Lu2Ni2In (space group Cmmm), a < b setting / r2SCAN+SOC + Boltzmann transport (remark: the same calculation in r2SCAN missed its lab check) / electron-phonon resistivity at 373 K along [100] 13.8 μΩ-cm / phonon-limited electrical resistivity along b at 373 K 45.6 μΩ-cm / electrical resistivity due to phonon scattering at 373 K, current along c 16.6 μΩ-cm / phonon-limited electrical resistivity at 373 K, averaged over directions 19.4 μΩ-cm
MoB (molybdenum monoboride) (space group I41/amd) / RPBE + Boltzmann transport (remark: the same calculation in r2SCAN missed its lab check) / electron-phonon resistivity at 373 K along [100] 17.8 μΩ-cm / electrical resistivity due to phonon scattering at 373 K, current along c 24.0 μΩ-cm / phonon-limited electrical resistivity at 373 K, averaged over directions 19.5 μΩ-cm